A Ga atom (neighbours O at 1.81, 1.81, 1.86 and 1.88 Å; nearest metal Ga at 2.85 Å; 2.46 Å from the defect) at interstitial H (charge 0; as H on metal; nearest metals Zn at 2.0 Å, Ga at 2.5 Å, Zn at 2.6 Å, Ga at 2.8 Å and Ga at 3.2 Å) in InGaZnO₄ with an amorphous structure was studied in LAK on r²SCAN geometries (remark: a learned potential made the glass; the structure isn't a minimum in HSE06; the isotropic part lacks core polarization; this form is never the stable one in HSE06), where its Ga-69 isotropic HFCC equals -53.9 MHz, its ⁶⁹Ga principal hyperfine coupling (smallest in magnitude) equals -50.7 MHz, its principal value of A(⁶⁹Ga) with the second-largest magnitude equals -55.4 MHz and its largest-magnitude principal value of the ⁶⁹Ga hyperfine tensor equals -55.7 MHz. Within DFT (r2SCAN), H migration by the interstitial mechanism in θ-TaN (space group P-6m2) (path: the lowest for long-range travel along one line) (remark: a doubtful electronic state; not checked against measurements) is found to have a migration energy ΔE_m of 1.82 eV, a migration volume ΔV_m = ∂E_m/∂P of -0.1 Å^3, a slope of migration energy vs. tensile biaxial strain in the (001) plane of 91 meV/%, a minimum strain derivative of the migration barrier over orientations, uniaxial stress along [100] (tensile strain positive) of -3 meV/% and a largest (most positive) strain coefficient of the migration energy among orientations, under uniaxial tension along [100] of 50 meV/%. Cu substitutional at the Mo site of freestanding single-layer 2H-MoS₂ was studied in hybrid DFT (HSE06) (remark: such values missed their lab check), where its (1-/2-) double acceptor level above the valence band equals 2.46 eV, its (1-/2-) double acceptor level below the conduction band equals -0.23 eV and its (-1/-2) charge transition level relative to the vacuum level equals -3.92 eV. gaseous ZrCl3(NMe2)⁺ (doublet, cation of: trichloro(dimethylamido)zirconium) was studied in ωB97X-D3(BJ) (remark: a structure keeps a stray imaginary mode), where its Hirshfeld charge of the zirconium atom equals 0.75 e, its Hirshfeld charge on each Cl atom equals -0.09 e, its Hirshfeld charge on the NMe2 ligand equals 0.51 e, its integrated spin density on the Zr atom (Hirshfeld partitioning) equals 0.03, its Hirshfeld spin population on each Cl atom equals 0.02 and its Hirshfeld spin population of the NMe2 group equals 0.94. the reaction N(CH3)3* → CH3N(CH2)CH3* + H* on Ir(111) was studied in harmonic transition-state theory on rev-vdW-DF2 (remark: this method missed its lab check on barriers), where its log10 of the forward rate coefficient in s⁻¹ at 200 °C equals 5.9, its log10 of the forward rate coefficient in s⁻¹ at 300 °C equals 7.1, its log10 of the forward rate coefficient in s⁻¹ at 400 °C equals 7.9, its log₁₀(k_−1/s⁻¹), reverse step, per site with θ = 1 for each reacting adsorbate, T = 300 °C equals 3.7 and its common logarithm of the reaction probability per molecule striking the surface from the gas at 300 °C equals 0.0. Within r²SCAN+rVV10, the reaction O-H* + Hf(NMe2)4 → O-Hf(NMe2)3* + HNMe2 (Hf(NMe2)4 = tetrakis(dimethylamido)hafnium) at a full inhibitor layer of pyrrole (bound by pyrrole + OH* → C4H4N* + H2O; 3.3 per nm²) on amorphous HfO2 with 6.7 OH per nm² (1.19 nm² cell) (remark: not checked against measurements; an unconfirmed saddle; one patch of a glass that a learned potential made) is found to have an E_TS relative to the separated reactants of -0.15 eV, an E_a from the adsorbed state of 0.83 eV and a transition-state energy difference between the inhibited and uninhibited surfaces (inhibited − uninhibited, each at its best site) of 1.90 eV. Within r²SCAN+rVV10, Hf(MeCp)2Me(OMe) adsorbed on Si(100)-(2×1), with one Cl on each dimer atom (coverage 0.42 per nm², reacted: split into HfC13H17OCl (with Cl from the surface, unbound) and CH3 (on Si), 1 Hf-C bond opened) (remark: not checked against measurements; other products may be lower) is found to have an energy change on reactive adsorption of the gas-phase molecule (negative if exothermic) of -1.88 eV. Within rev-vdW-DF2, the band of the symmetric C-H stretch of CH3 bonded to Si (2 modes per cell) at the reacting site after the step SiMe3(NMe2) → SiMe3* + NMe2* on bare AlN(10-10) (0.9 nm² cell) (remark: not checked against measurements; the product may have lower forms) is found to have an I_IR per cell (E ⊥ surface) of 17 km/mol. Within r²SCAN+rVV10, monoclinic (P21/c) Hf0.5Zr0.5O2 with La on 6.25% of the cation sites and compensating vacancies on 1.56% of the O sites (clamped to the polar phase's (001) plane at +1% biaxial strain, in its own lowest orientation, one quasi-random Hf15Zr15La2O63 cell) is found to have a density (ρ) of 7.827 g/cm^3 and an ω_eff of the polar phonons of 324 cm⁻¹. an isolated pair of neutral V and Rb atoms (lowest electronic state found, head-on collision, by centre-of-mass energy) was studied in scalar-relativistic CCSD(T) (remark: not checked against measurements; less sure, as one determinant describes the pair poorly), where its minimum internuclear distance at a collision energy of 1 eV equals 2.257 Å and its minimum internuclear distance at a collision energy of 3 eV equals 1.953 Å. Within HSE06 on r²SCAN geometries, an O atom (bonded to 3 In at 2.06 to 2.18 Å) (the higher in coupling of 2 such) in amorphous In-Zn mixed oxide with a molar In-to-Zn ratio of 5:1 (no defects, quench #2) (remark: such values missed their lab check; a learned potential made the glass) is found to have a ¹⁷O quadrupole coupling constant (C_Q) of 5.17 MHz. Within r²SCAN+rVV10 with HSE06 band edges, a zinc substitutional on tungsten in tungstenite (tungsten disulfide) (space group P6₃/mmc) (remark: a lower state may be missing; such peaks were too low in GaN) is found to have a peak emission energy E_em for hole capture at charge -2 (if radiative) of 1.03 eV.